rSCAN run on CdSnAsSb in R3m, ε_[0001] = +1.5%, uniaxial finished: density of states within about 0.2 eV of the Fermi level = 0.046 states/eV per atom, energy relative to the unstrained cell = 1.314 meV/atom, uniaxial stress, positive in tension = 0.975 GPa